rSCAN gives a (11-20) slab of Cs2LiIrBr6 (P-3m1, trigonal) (film thickness 14.9 Å) an electron affinity (EA) of 3.6 eV.